Simulation summary

According to r2SCAN meta-GGA, the (100) surface plane of BeZn₂Te₃ (space group Imm2, orthorhombic) (8.4 Å film) has a valence band maximum below the vacuum level of 5.5 eV.

According to optPBE-vdW, the neutral rhodium self-interstitial in La₆RhSn₂ (space group P31m, trigonal) (27-atom cell) has an electronic density of states near the Fermi level (within about 0.4 eV) of 1.056 states/eV per atom.

At the rVV10 level, a nanosheet of PtV₂Se₆ (space group C2/m, monoclinic) (1 layer) shows a workfunction of 5.4 eV.

According to BEEF-vdW, the (101̄0) surface plane of Y₂Pt₃Cu (space group P6₃/mmc, hexagonal) (4.7 Å film) has an electronic density of states near the Fermi level (within about 0.2 eV) of 0.701 states/eV per atom.

According to r2SCAN meta-GGA, the (112̄0) surface plane of Hf₄SnC₂Se (space group P6̄m2, hexagonal) (6.7 Å film) has a surface energy γ of 2.2 J/m².

At the r2SCAN meta-GGA level, a neutral vacancy on the copper sublattice (site 1 of 3) in Sr₂Cu₄GaSn₃ (space group P4̄m2, tetragonal) (30-atom cell, from the pure elements) shows a defect formation energy of 0.5 eV.

At the DFT-LDA level, ordered MoRh₆Sn₀.₅Ge₀.₅ (space group I4/mmm, tetragonal) shows an electronic density of states near the Fermi level (within about 0.4 eV) of 0.742 states/eV per atom.

According to r2SCAN meta-GGA, a hafnium substitutional on scandium (next to 3 C) in Sc₃GaCN (space group P3̄m1, trigonal) (1 in 18) has a substitution energy of -1.2 eV.